- hexagonal Hf4C2AsTe (P-6m2, #187), Ti_Hf center (site 1 of 2), 1/16 substitution: r2SCAN+SOC electronic density of states near the Fermi level (within about 0.4 eV) 0.309 states/eV per atom
- trigonal Zr3TaNb2N6 (P3m1, #156), W_Nb center (site 2 of 2), 1/8 substitution: HSE electronic density of states near the Fermi level (within about 0.4 eV) 0.246 states/eV per atom
- D019 Mn3Ga (P63/mmc), Co substituting for Ga, 1 in 6: HSE (remark: not the ground state) electronic density of states near the Fermi level (within about 0.4 eV) 0.376 states/eV per atom, near-EF spin polarization -29.80 %, net μ_spin per cell 73.97 μB, maximum atom-resolved spin moment 4.125 μB
- monoclinic tricopper silicide (C2/m, #12), In_Si center, 1/8 substitution: DFT-LDA electronic density of states near the Fermi level (within about 0.4 eV) 0.299 states/eV per atom
- InSb2Te4, free-standing 2D crystal: WC electronic density of states near the Fermi level (within about 0.4 eV) 0.380 states/eV per atom
- V15Pt (Pm-3m): rMS-RPBEl electronic density of states near the Fermi level (within about 0.4 eV) 1.352 states/eV per atom
- HfTaW2Si2 (Fmm2), Ti substituting for W, 8.33% Ti: r2SCAN+SOC electronic density of states near the Fermi level (within about 0.4 eV) 0.588 states/eV per atom
- trigonal Zr6AuBi2 (P31m, #157), Sc_Zr center (11-fold site), 1/18 substitution: r2SCAN+SOC electronic density of states near the Fermi level (within about 0.4 eV) 0.680 states/eV per atom